Computed values

According to transition-state theory on ωB97M-V//r2SCAN+rVV10, the reaction [C4H10O3P]* + Mo(CO)6 → [C4H10O3P]Mo(CO)5* + CO at a full inhibitor layer of butylphosphonic acid (bound by BuPO3H2 + OH* → PC4H10O3* + H2O; 5.4 per nm²), less one molecule per cell, on amorphous Al2O3 with 7.2 OH per nm² (1.11 nm² cell, gas at 10 Pa) (remark: not checked against measurements; no saddle was found; one patch of a glass that a learned potential made; the products lie above the transition state; the reference layer relaxed to a lower form; the slab has a lower form; with estimated vibrations) has a log10 of the net rate per site in s⁻¹, ignoring competing reactions (150 °C) of -13.0, a log10 of the net rate per site in s⁻¹, ignoring competing reactions (250 °C) of -10.5 and a log10 of the net rate per site in s⁻¹, ignoring competing reactions (350 °C) of -8.8. At the transition-state theory on rev-vdW-DF2//r2SCAN+rVV10 level, the reaction [C5H4N]* + HfCp2Me2 → Me* + [C5H4N]Hf(C5H5)2Me* (HfCp2Me2 = bis(cyclopentadienyl)dimethylhafnium) at a full inhibitor layer of pyridine (bound by pyridine → C5H4N* + ½ H2; 4.7 per nm²) on bare (110) face of tungsten (1.48 nm² cell, gas at 10 Pa) (remark: not checked against measurements; a higher saddle may lie on the way; from a constrained structure, not a true saddle; the product can fall back, so it assumes a further step that takes 1 s; with estimated vibrations) shows a log10 of the net rate per site in s⁻¹, ignoring competing reactions (150 °C) of -33.8, a log10 of the net rate per site in s⁻¹, ignoring competing reactions (250 °C) of -30.5 and a log10 of the net rate per site in s⁻¹, ignoring competing reactions (350 °C) of -28.2. At the transition-state theory on optB88-vdW//r2SCAN+rVV10 level, the reaction Ru(tmm)(CO)3 → RuC7H6O3* (in which the surface's Si-N bond parts; Ru(tmm)(CO)3 = tricarbonyl(trimethylenemethane)ruthenium) on non-crystalline Si3N4 with areal densities of 4.3 F and 4.3 NH per square nanometre (1.16 nm² cell, gas at 10 Pa) (remark: r2SCAN+rVV10 missed its lab check on sticking probabilities; its edge-sharing tetrahedra may be unusually reactive; one patch of a glass that a learned potential made; the product can fall back, so it assumes a further step that takes 1 s; the slab has a lower form; with estimated vibrations) shows a log10 of the net rate per site in s⁻¹, ignoring competing reactions (150 °C) of -15.6, a log10 of the net rate per site in s⁻¹, ignoring competing reactions (250 °C) of -13.0, a log10 of the net rate per site in s⁻¹, ignoring competing reactions (350 °C) of -12.9 and a log10 of the net rate per site in s⁻¹, ignoring competing reactions (450 °C) of -13.0. According to transition-state theory on optB88-vdW//r2SCAN+rVV10, the reaction Si-H* + MoOCl4 → Si-Cl* + MoHOCl3 on SiO2(101) (α-cristobalite, 4.9 Si-H/nm²) (1.63 nm² cell, gas at 10 Pa) (remark: r2SCAN+rVV10 missed its lab check on sticking probabilities) has a log10 of the net rate per site in s⁻¹, ignoring competing reactions (150 °C) of -7.8, a log10 of the net rate per site in s⁻¹, ignoring competing reactions (250 °C) of -6.4, a log10 of the net rate per site in s⁻¹, ignoring competing reactions (350 °C) of -5.5 and a log10 of the net rate per site in s⁻¹, ignoring competing reactions (450 °C) of -4.8. At the transition-state theory on r2SCAN+rVV10 level, the reaction Ru(EtCp)2 → C14H17Ru* + H* (by C-H scission; Ru(EtCp)2 = bis(ethylcyclopentadienyl)ruthenium) at a full inhibitor layer of methanethiol (bound by MeSH → CH3S* + ½ H2; 6.1 per nm²), less one molecule per cell, on bare (111) face of copper (1.48 nm² cell, gas at 10 Pa) (remark: not checked against measurements; an unconfirmed saddle; assumes that the H is carried off; the inhibitors move aside, over an unknown barrier; with estimated vibrations) shows a log10 of the net rate per site in s⁻¹, ignoring competing reactions (150 °C) of -9.2, a log10 of the net rate per site in s⁻¹, ignoring competing reactions (250 °C) of -7.5 and a log10 of the net rate per site in s⁻¹, ignoring competing reactions (350 °C) of -6.4. According to transition-state theory on r2SCAN+rVV10, the reaction O-[C3H7Cl2Si]* + HfCp(NMe2)3 → O-Hf(C5H5)(NMe2)2* + [C3H7Cl2Si]NMe2* (HfCp(NMe2)3 = (cyclopentadienyl)tris(dimethylamido)hafnium) at a full inhibitor layer of trichloro(propyl)silane (bound by Si(nPr)Cl3 + H* → SiC3H7Cl2* + HCl; 2.5 per nm²), less one molecule per cell, on amorphous HfO2 with 6.7 OH per 100 Å² of surface (1.19 nm² cell, gas at 10 Pa) (remark: not checked against measurements; one patch of a glass that a learned potential made; other bonds change too; with estimated vibrations) has a log10 of the net rate per site in s⁻¹, ignoring competing reactions (150 °C) of -19.5, a log10 of the net rate per site in s⁻¹, ignoring competing reactions (250 °C) of -17.1 and a log10 of the net rate per site in s⁻¹, ignoring competing reactions (350 °C) of -15.5. At the transition-state theory on r2SCAN+rVV10 level, the reaction Hf(NMe2)4 → Hf(NMe2)3* + NMe2* (Hf(NMe2)4 = tetrakis(dimethylamido)hafnium) at a full inhibitor layer of 3-hexyne (bound by hexyne → C6H9* + ½ H2; 3.2 per nm²) on bare (0001) face of ruthenium (1.57 nm² cell, gas at 10 Pa) (remark: not checked against measurements; from a constrained structure, not a true saddle; the final products' energy is unknown; with estimated vibrations) shows a log10 of the net rate per site in s⁻¹, ignoring competing reactions (150 °C) of -35.9, a log10 of the net rate per site in s⁻¹, ignoring competing reactions (250 °C) of -30.4 and a log10 of the net rate per site in s⁻¹, ignoring competing reactions (350 °C) of -26.5. According to transition-state theory on rev-vdW-DF2//r2SCAN+rVV10, the reaction SiMe2(tBu)(NMe2) → SiMe2(tBu)* + NMe2* (SiMe2(tBu)(NMe2) = (tert-butyl)(dimethylamino)dimethylsilane) on pristine TiN(100) (1.16 nm² cell, gas at 10 Pa) (remark: this method missed its lab check on sticking probabilities; the product can fall back, so it assumes a further step that takes 1 s) has a log10 of the net rate per site in s⁻¹, ignoring competing reactions (150 °C) of -12.5, a log10 of the net rate per site in s⁻¹, ignoring competing reactions (250 °C) of -12.7, a log10 of the net rate per site in s⁻¹, ignoring competing reactions (350 °C) of -13.0 and a log10 of the net rate per site in s⁻¹, ignoring competing reactions (450 °C) of -13.2.